First-principles data

Task: estimate the DFT (PBEsol) result for V_Ti^0 in NiTi3Zr3Sb2 (P31m) (supercell of 27 atoms).
Answer: electronic DOS in a window of about ±0.4 eV centered on the Fermi energy 0.992 states/eV per atom